Computed values

At the PBEsol level, A-type Y2O3 (P-3m1) shows an electron band mass of 0.78 m_0. According to revPBE, ordered Sc₀.₇₅In₀.₂₅N (C2/m) (-1% equibiaxial strain in (001)) has an electron band mass of 0.46 m_0.